First-principles data

amorphous InGaZnO4, Ga atom (bonded to 4 O; 3.55 Å from the defect) at an O vacancy (charge 0; the missing O was bonded to 3 In and 1 Zn; nearest metals In at 1.7 Å, Zn at 1.7 Å, In at 2.3 Å, In at 2.6 Å and Ga at 3.6 Å)
functional: HSE06 on r2SCAN geometries
remark: such values missed their lab check; a learned potential made the glass; the sign means little, as η is near 1
quadrupole coupling C_Q of ⁷¹Ga: 13.8 MHz